Calculated properties

At the r2SCAN meta-GGA level, NiPd (Fd-3m) shows a calculated electronic band gap of 0.00 eV.
According to HSE06 hybrid DFT, TiAs2O5 (P21/c) has a calculated electronic band gap of 4.63 eV.
At the an optimally tuned hybrid with spin-orbit coupling level, Cs2VSbSeS4 (Pnma) shows a calculated electronic band gap of 3.23 eV.
According to HSE06 hybrid DFT, 2H-WSe2 has a calculated electronic band gap of 1.50 eV. Experiment gives WSe2 (P63/mmc) a band gap of 1.2 eV (n-type).
At the r2SCAN+D4 level, Sb (P-3m1) shows a calculated electronic band gap of 0.00 eV. Experiment gives Sb (amorphous) a band gap of 0.1 eV.
At the r2SCAN meta-GGA level, MgGeWN4 (R3) shows a calculated electronic band gap of 2.86 eV.
According to r2SCAN meta-GGA, Ni3RhAs4Se4 (P1) has a calculated electronic band gap of 0.00 eV.
According to HSE06 hybrid DFT, Ba2Sb7I (P213) has a calculated electronic band gap of 1.61 eV.
According to G0W0 with spin-orbit coupling, CsBeSiH5 (P21/c) has a calculated electronic band gap of 5.96 eV.
According to HSE06 hybrid DFT, Tl3ScIn2Se6 (P-3m1) has a calculated electronic band gap of 0.75 eV.
At the HSE06 hybrid DFT level, NaGeB3O7 (Pna21) shows a calculated electronic band gap of 6.54 eV.
At the HSE06 hybrid DFT level, PbZn8Sn3O16 (P2) shows a calculated electronic band gap of 2.80 eV.
According to HSE06 hybrid DFT, BAsO4 (C2221) has a calculated electronic band gap of 6.38 eV.
At the r2SCAN meta-GGA level, Cu3Al4AsS6 (R3) shows a calculated electronic band gap of 2.19 eV.
According to HSE06 hybrid DFT, RbAu (Cmcm) has a calculated electronic band gap of 0.30 eV.
According to r2SCAN meta-GGA, Ti8C2N (C2/m) has a calculated electronic band gap of 0.00 eV.
According to HSE06 hybrid DFT, HgSc2HfS6 (C2/m) has a calculated electronic band gap of 2.33 eV.
At the HSE06 hybrid DFT level, Eu2Pt2O7 (Fd-3m) shows a calculated electronic band gap of 2.49 eV.
According to HSEsol, SrCu16Be7Si8Te32 (P-42m) has a calculated electronic band gap of 0.93 eV.
According to DD-r2SCANH, LiCaB9 (C2/m) has a calculated electronic band gap of 0.70 eV.
At the HSE06 hybrid DFT level, 1T-VS2 (P-3m1) shows a calculated electronic band gap of 0.40 eV.
According to r2SCAN meta-GGA, KTh2(PO4)3 (C2/c) has a calculated electronic band gap of 5.34 eV.
At the HSE06 hybrid DFT level, Tl3In3SiS8 (Cc) shows a calculated electronic band gap of 2.78 eV.
According to HSE06 hybrid DFT, half-Heusler LiAlGe has a calculated electronic band gap of 0.42 eV.
At the B3LYP level, TlCu16Al15Te16S16 (P1) shows a calculated electronic band gap of 1.93 eV.
According to r2SCAN meta-GGA, Pd2Te3 (R-3c) has a calculated electronic band gap of 0.00 eV.
At the HSE06 hybrid DFT level, Sr2MgCdAs2Se (P2/m) shows a calculated electronic band gap of 1.86 eV.
According to HSE06 hybrid DFT, KTaW6S14 (P-6) has a calculated electronic band gap of 2.22 eV.
According to rev-vdW-DF2, K2Zr3Te4 (R3m) has a calculated electronic band gap of 0.00 eV.
According to HSE06 hybrid DFT, LiAl6Sb6I (Pmn21) has a calculated electronic band gap of 1.79 eV.
At the LAK level, Ba20Ca20Mg18Al3P39 (Cm) shows a calculated electronic band gap of 0.13 eV.
At the HSE06 hybrid DFT level, KSrPaZrO6 (P21) shows a calculated electronic band gap of 5.39 eV.